DFT results

crystal; case; theory; remark; result
F-dosed clean W(110), 14.2 F atoms/nm²; one impact of a neutral 25 eV Ar atom, incident along the normal, aimed at a point 0.1 Å from the middle of the widest gap between the top atoms, on a line that passes 1.92 Å from F 1.6 Å above the top and 1.74 Å from F 1.2 Å above the top, slab at 0 K; r2SCAN molecular dynamics; "not checked against measurements; one trajectory, not a mean"; "number of the slab's original bonds that stay broken between surviving atoms after relaxing 1; number of new slab bonds among the atoms that stay, after relaxing 1"
amorphous InGaO_x (In/Ga = 1/2); In atom (bonded to 6 O at 2.02 to 2.43 Å), undefected host, quenched structure no. 3; r2SCAN with semicore states; "such values missed their lab check, which had only other elements; a learned potential made the glass"; ¹¹⁵In NQCC (C_Q) -244 MHz
K/Ta co-doped perovskite CaTiO3 (1 K_Ca + 1 Ta_Ti per 8 f.u.); single-domain crystal at 0 K modeled by one zero-stress SQS, strain held fixed, space group P1, pseudocubic lattice constants a ≤ b ≤ c; PBEsol; "the same calculation in r2SCAN+rVV10 missed its lab check; the perovskite cell's tilts and polarity may come from its cation order; the cell is polar, so this may be a frozen ferroelectric's response; r2SCAN+rVV10 overestimates undoped CaTiO3's permittivity"; "effective k value along a over ±1 MV/cm 176; polarization change ΔP along a under 1 MV/cm applied in the dielectrically stiffer sense 11.66 μC/cm²; dielectric energy density under 1 MV/cm applied in the less polarizable sense along a 4.77 J/cm³; a-axis polarisation induced by a field of 1 MV/cm in the more polarisable sense 19.27 μC/cm²; energy stored per unit volume at 1 MV/cm along a, in the more easily polarised sense 7.08 J/cm³"
m-ZrO2; Ru at the Zr position (Ru_Zr), charge +1, spin 3/2, about C1 symmetry, nucleus: Zr with 7 O at 2.04 to 2.25 Å, 3.2 Å from the atom with the most spin; r2SCAN on HSE06 geometries; "hardly checked against measurements for such a metal; the isotropic part is numerically unsure by about 3 MHz; the isotropic part lacks core polarization; in a test radical the isotropic part was over 25% off the all-electron value"; a_iso(⁹¹Zr) -6.72 MHz